Computed values

When CaRh4B4 (space group P42/n) is calculated with r2SCAN meta-GGA, the V/N is 12.4 Å3/atom. When cubic K₂ZnNiF₆ (space group Fm3̄m, No. 225) is calculated with HSE06 hybrid DFT, the theoretical E_gap is 6.07 eV. We ran r2SCAN meta-GGA on rhombohedral Nb₂GaC (space group R3̄m, No. 166) and found that its ε2^inter(0.5 eV) is 46, its ε2^inter(0.75 eV) is 51, its ε2^inter(1 eV) is 36, its ε2^inter(1.25 eV) is 21, its ε2^inter(1.5 eV) is 19 and its ε2^inter(2 eV) is 19. When rhombohedral CaNiCuSi (space group R3m, No. 160) is calculated with r2SCAN meta-GGA, the ratio of absorption cross-section to particle volume for a small sphere suspended in water at wavelengths of 400 to 700 nm is 29 μm²/μm³ and the ratio of absorption cross-section to particle volume for a small sphere suspended in water at wavelengths of 700 to 1350 nm is 4.1 μm²/μm³. When orthorhombic Fr₂TlTaO₄ (space group Imm2, No. 44) is calculated with r²SCAN+rVV10, the electron effective mass along a is 0.57 mₑ, the me* along b is 0.82 mₑ and the electron effective mass along the c axis is 2.6 mₑ. When triclinic BaC₂O₄ (space group P1̄, No. 2) is calculated with r2SCAN meta-GGA, the m*_DOS (electrons) is 5.7 mₑ, the effective density of states in the conduction band at 300 K is 3.4e+20 cm⁻³, the ΔE to next CB is 0.12 eV, the effective mass (holes) is 3.3 mₑ, the mdh* is 6.5 mₑ and the Nv at 300 K is 4.2e+20 cm⁻³. We ran r²SCAN+rVV10 on monoclinic Th(NO₃)₂(OH)₂·2H₂O (space group C2/c, No. 15) and found that its number of electrons in occupied 1s states per H atom is 0.3, its occupied H 1s band center relative to the valence band maximum is -6.02 eV, its number of electrons in occupied 2p states per O atom is 4.6 and its occupied O 2p band center relative to the valence band maximum is -2.75 eV. When monoclinic Ag₃Zn₂Ga₂ (space group C2/m, No. 12) is calculated with r2SCAN meta-GGA, the ε2^inter(0.5 eV) is 94, the ε2^inter(0.75 eV) is 70, the ε2^inter(1 eV) is 42, the ε2^inter(1.25 eV) is 30, the ε2^inter(1.5 eV) is 27 and the ε2^inter(2 eV) is 19. We ran r2SCAN meta-GGA on filled skutterudite YFe₄P₁₂ and found that its Y-site Vzz is 0.00 ×10²¹ V/m², its Fe-site Vzz is 3.73 ×10²¹ V/m², its asymmetry parameter η of the Fe EFG tensor is 0.00, its P-site Vzz is -5.46 ×10²¹ V/m² and its asymmetry parameter η of the P EFG tensor is 0.67. When Sb2AsTe (space group R-3m) is calculated with r²SCAN+rVV10, the Sb 5s partial density of states at the Fermi level per eV per Sb atom is 0.024, the Sb 5p partial density of states at the Fermi level per eV per Sb atom is 0.88, the As 4s partial density of states at the Fermi level per eV per As atom is 0.13, the As 4p partial density of states at the Fermi level per eV per As atom is 0.19, the Te 5s partial density of states at the Fermi level per eV per Te atom is 0.072 and the Te 5p partial density of states at the Fermi level per eV per Te atom is 0.22. When AcNi3Cu2 (space group P6/mmm) is calculated with r2SCAN meta-GGA, the number of electrons in occupied 6d states per Ac atom is 2.6, the barycentre of the filled part of the Ac 6d band referenced to the Fermi energy is -3.13 eV, the number of electrons in occupied 5f states per Ac atom is 0.6, the barycentre of the filled part of the Ac 5f band referenced to the Fermi energy is -2.42 eV, the number of electrons in occupied 3d states per Ni atom is 8.9 and the barycentre of the filled part of the Ni 3d band referenced to the Fermi energy is -1.49 eV. When BaCuAs (space group P-6m2) is calculated with r²SCAN+rVV10, the Pugh's ductility index (B/G) is 1.53, the longitudinal sound velocity is 4.25 km s⁻¹, the sound velocity vT (shear mode) is 2.51 km s⁻¹, the average elastic wave velocity vm is 2.79 km s⁻¹, the θD is 285 K and the minimum lattice thermal conductivity κ_min is 0.61 W/mK. We ran r²SCAN+rVV10 on tetragonal Sr₂Au₄GeSb₃ (space group P4̄m2, No. 115) and found that its g(EF) is 0.32 per eV per atom. We ran r2SCAN meta-GGA on AlTaO4 (space group P21/c) and found that its average atomic basin volume of aluminum from Bader analysis is 3.3 Å3, its average atomic basin volume of tantalum from Bader analysis is 8.8 Å3 and its average atomic basin volume of oxygen from Bader analysis is 12.5 Å3. We ran r²SCAN+rVV10 on monoclinic Na₃MnPu₂Se₆ (space group C2/m, No. 12) and found that its modulus of the Mn atomic spin moment with SO coupling is 4.44 μB, its modulus of the Pu atomic spin moment with SO coupling is 4.35 μB and its total spin mag. moment incl. SO coupling is 13.72 μB per formula unit. We ran r²SCAN+U on orthorhombic Np₃O₇F (space group Cmmm, No. 65) and found that its V/N is 15.3 Å3/atom.